Relaxed structures from a DFT study of a free-standing (011) film of 16 cation layers cut from polar orthorhombic (Pca21) ZrO2; polar axis c, bare, faces named by its polarization as cut

They can include metastable forms, forms that only their symmetry keeps from distorting, and reference structures, such as a clean host or a free molecule. Many lattices were held, and may come from another functional. Learned potentials proposed many of the starting structures, and made any amorphous part.

A film (64 O and 32 Zr atoms), relaxed in r2SCAN+rVV10:
96
Lattice="5.2732 0 0 0 7.1749 0 0 0 41.5" pbc="T T F"
O 2.793 1.551 7.002
O 2.793 5.139 7.002
O 0.333 1.551 7.068
O 0.333 5.138 7.068
Zr 1.647 3.345 7.391
Zr 1.647 6.932 7.391
Zr 4.219 1.551 8.544
Zr 4.219 5.138 8.544
O 3.071 3.345 8.82
O 3.071 6.932 8.82
O 0.346 3.344 8.941
O 0.346 6.932 8.941
O 4.597 1.55 10.686
O 4.597 5.138 10.686
O 1.884 1.551 10.836
O 1.884 5.139 10.836
Zr 0.861 3.345 11.003
Zr 0.861 6.933 11.003
Zr 3.394 1.551 12.372
Zr 3.394 5.139 12.372
O 2.331 3.345 12.582
O 4.901 3.343 12.608
O 2.331 6.932 12.582
O 4.902 6.931 12.608
O 4.067 1.55 14.382
O 4.067 5.137 14.382
O 1.393 1.549 14.489
O 1.393 5.137 14.489
Zr 0.388 3.343 14.585
Zr 0.388 6.931 14.585
Zr 2.934 1.549 16.103
Zr 2.934 5.137 16.103
O 1.891 3.343 16.238
O 4.496 3.342 16.247
O 1.891 6.93 16.238
O 4.496 6.93 16.247
O 3.79 1.549 18.024
O 3.79 5.136 18.024
O 1.136 1.548 18.078
O 1.136 5.135 18.078
Zr 0.119 3.341 18.152
Zr 0.119 6.929 18.152
Zr 2.684 1.547 19.754
O 1.652 3.341 19.84
Zr 2.684 5.135 19.754
O 1.652 6.928 19.84
O 4.274 3.341 19.861
O 4.274 6.928 19.861
O 3.605 1.548 21.639
O 3.605 5.135 21.639
O 0.954 1.546 21.661
Zr 5.197 3.339 21.746
O 0.954 5.133 21.661
Zr 5.197 6.927 21.746
Zr 2.488 1.545 23.349
Zr 2.488 5.133 23.349
O 1.473 3.339 23.422
O 1.473 6.927 23.422
O 4.093 3.34 23.476
O 4.093 6.927 23.476
O 0.722 1.545 25.258
O 3.39 1.546 25.252
O 0.722 5.132 25.258
O 3.39 5.134 25.252
Zr 4.949 3.338 25.396
Zr 4.949 6.926 25.396
Zr 2.222 1.545 26.911
Zr 2.222 5.132 26.911
O 1.216 3.339 27.008
O 1.216 6.926 27.008
O 3.813 3.339 27.118
O 3.813 6.926 27.118
O 0.261 1.544 28.922
O 2.965 1.545 28.893
O 0.261 5.132 28.922
O 2.965 5.133 28.893
Zr 4.472 3.338 29.132
Zr 4.472 6.925 29.133
Zr 1.73 1.544 30.498
Zr 1.73 5.131 30.498
O 0.706 3.338 30.668
O 0.706 6.925 30.668
O 3.267 3.338 30.815
O 3.267 6.925 30.815
O 2.251 1.544 32.56
O 2.251 5.132 32.56
O 4.8 1.544 32.681
O 4.8 5.131 32.681
Zr 3.652 3.338 32.957
Zr 3.652 6.925 32.957
Zr 0.953 1.544 34.111
Zr 0.953 5.131 34.111
O 2.269 3.338 34.435
O 2.269 6.925 34.435
O 5.082 3.337 34.498
O 5.082 6.925 34.498
